Computed values

Within DFT (LDA), Bi substituting for Si in NiSi2 (space group Fm-3m) (6.25% Bi) is found to have a lattice constant a of 5.463 Å, a mean distance from the doped site to its 4 nearest neighbours of 2.502 Å and a change in volume per atom of 5.828 %. Within DFT-PBE, rhombohedral LiBiO$_3$ (lithium bismuthate) (space group R-3c) is found to have a lattice constant a of 5.456 Å, a lattice constant c of 14.46 Å, a density of 7.052 g/cm³, a mean distance to the nearest neighbour of 1.969 Å and a shortest distance between two atoms of 1.926 Å. Within DFT-PBE, hexagonal Rb$_6$PAs (space group P-6m2) is found to have a lattice constant a of 6.115 Å and a lattice constant c of 10.77 Å. In$_{Pt}$ in trigonal ZrPtSe$_4$ (space group P-3m1) (1 in every 4 substituted) was studied in PBE+D3(BJ), where its lattice constant a equals 3.754 Å, its lattice constant c equals 11.25 Å, its mean distance from the doped site to its 6 nearest neighbours equals 2.703 Å and its change in volume per atom equals 2.932 %.